{"compound": "MgTi3Ni4 intermetallic", "space_group": "R-3m, No. 166", "method": "rMS-RPBEl", "density of states within about 0.2 eV of the Fermi level [states/eV per atom]": 0.850}
{"compound": "FePd2Co2Pt4 intermetallic", "space_group": "Cm, No. 8", "method": "PBEsol", "density of states within about 0.2 eV of the Fermi level [states/eV per atom]": 0.964, "spin polarisation near the Fermi level [%]": -39.44, "largest spin moment on one atom [μB]": 3.052}
{"compound": "zinc vanadium selenide ZnV2Se4", "space_group": "C2/m, No. 12", "system": "+1.5% biaxial strain in (001), no Poisson relaxation", "method": "LDA", "density of states within about 0.2 eV of the Fermi level [states/eV per atom]": 0.546}
{"compound": "HfCoCu4 intermetallic", "space_group": "F-43m, No. 216", "method": "PBEsol", "density of states within about 0.2 eV of the Fermi level [states/eV per atom]": 0.860, "spin polarisation near the Fermi level [%]": -31.33, "largest spin moment on one atom [μB]": 0.696}
{"compound": "MgMnAu4Zn2 intermetallic", "space_group": "P4/mmm, No. 123", "method": "PBEsol", "density of states within about 0.2 eV of the Fermi level [states/eV per atom]": 0.355, "spin polarisation near the Fermi level [%]": -19.66, "largest spin moment on one atom [μB]": 3.787}
{"compound": "Ag4Cd4Bi intermetallic", "space_group": "I4/mmm, No. 139", "method": "HSE06", "density of states within about 0.2 eV of the Fermi level [states/eV per atom]": 0.254}
{"compound": "rock-salt zinc sulfide", "space_group": "Fm-3m, No. 225", "method": "LDA", "density of states within about 0.2 eV of the Fermi level [states/eV per atom]": 0.253, "mean Fermi velocity [10⁵ m/s]": 3.928, "shear modulus (Hill average) [GPa]": 55.24, "Young's modulus (Hill average) [GPa]": 141.9, "elastic constant C11 [GPa]": 179.9, "elastic constant C12 [GPa]": 74.67, "observed": "ZnS (F-43m): Young's modulus = 74.5 GPa (Cleartran grade); ZnS (sphalerite, F-43m): shear modulus = 31.5 GPa (298 K, isotropic average)"}
{"compound": "Hf2Ni2Zn3 intermetallic", "space_group": "C2/m, No. 12", "method": "r2SCAN", "density of states within about 0.2 eV of the Fermi level [states/eV per atom]": 0.502}
{"compound": "BaPd5", "space_group": "F-43m", "method": "WC", "density of states within about 0.2 eV of the Fermi level [states/eV per atom]": 0.762}
{"compound": "vanadium tungsten cobalt germanide V3WCo2Ge3", "space_group": "Amm2, No. 38", "method": "HLE17", "density of states within about 0.2 eV of the Fermi level [states/eV per atom]": 0.902}
{"compound": "VWCN", "space_group": "P3m1, No. 156", "system": "+1.6% [1-100] uniaxial strain", "method": "PBEsol", "density of states within about 0.2 eV of the Fermi level [states/eV per atom]": 0.546, "energy relative to the unstrained cell [meV/atom]": 3.034, "uniaxial stress, positive in tension [GPa]": 6.233}
{"compound": "Fe5InAl4 intermetallic", "space_group": "P4/mmm, No. 123", "method": "BLYP", "density of states within about 0.2 eV of the Fermi level [states/eV per atom]": 1.142, "spin polarisation near the Fermi level [%]": -58.36, "largest spin moment on one atom [μB]": 1.872}
{"compound": "ZrGa2-type TiAl2", "system": "(100) in-plane biaxial strain of +1.5%", "method": "r2SCAN", "density of states within about 0.2 eV of the Fermi level [states/eV per atom]": 0.398, "energy relative to the unstrained cell [meV/atom]": 5.094, "mean in-plane stress, positive in tension [GPa]": 3.369}
{"compound": "1T-palladium diselenide", "space_group": "P-3m1, No. 164", "method": "optB88-vdW", "density of states within about 0.2 eV of the Fermi level [states/eV per atom]": 0.412, "mean Fermi velocity [10⁵ m/s]": 5.379}
{"compound": "alpha-tin monoxide", "system": "-2.4% [110] uniaxial strain", "method": "LDA", "density of states within about 0.2 eV of the Fermi level [states/eV per atom]": 0.053, "energy relative to the unstrained cell [meV/atom]": 6.117, "uniaxial stress, positive in tension [GPa]": -4.813}
{"compound": "W3Pb intermetallic", "space_group": "Pm-3n, No. 223", "method": "mBEEF", "density of states within about 0.2 eV of the Fermi level [states/eV per atom]": 0.538}
{"compound": "Pd3B2", "space_group": "Imma", "method": "vdW-DF3-opt1", "density of states within about 0.2 eV of the Fermi level [states/eV per atom]": 0.286}
{"compound": "Sn2GePb", "space_group": "I-42d, No. 122", "method": "r2SCAN", "density of states within about 0.2 eV of the Fermi level [states/eV per atom]": 0.077}
{"compound": "ZrNi2Al5 intermetallic", "space_group": "I4/mmm, No. 139", "method": "AM05", "density of states within about 0.2 eV of the Fermi level [states/eV per atom]": 0.308}
{"compound": "Ag6ZnGa intermetallic", "space_group": "P-6m2, No. 187", "method": "PBEsol", "density of states within about 0.2 eV of the Fermi level [states/eV per atom]": 0.311}
{"compound": "NbMo7", "space_group": "P4/mmm", "system": "at 5 GPa", "method": "HSE06", "density of states within about 0.2 eV of the Fermi level [states/eV per atom]": 0.383}
{"compound": "chromium molybdenum germanide Cr3Mo3Ge2", "space_group": "R32, No. 155", "method": "PBEsol", "density of states within about 0.2 eV of the Fermi level [states/eV per atom]": 0.663}
{"compound": "lanthanum iron titanium selenide La2FeTiSe6", "space_group": "Fm-3m, No. 225", "method": "r2SCAN", "density of states within about 0.2 eV of the Fermi level [states/eV per atom]": 0.455, "spin polarisation near the Fermi level [%]": -58.46}
{"compound": "MgLa4Ag2Zn intermetallic", "space_group": "R-3m, No. 166", "method": "r²SCAN+D3(BJ)-ATM", "density of states within about 0.2 eV of the Fermi level [states/eV per atom]": 1.019}